Computed values

Compound	Symmetry	Case	Functional	min. E_g^dir (G0W0, r2SCAN start) [eV]	Energy of the minimum direct gap above E_g in r²SCAN-based G₀W₀ [eV]
RbTaOCl4	P4	start: r²SCAN	G0W0@r2SCAN	5.64	0.15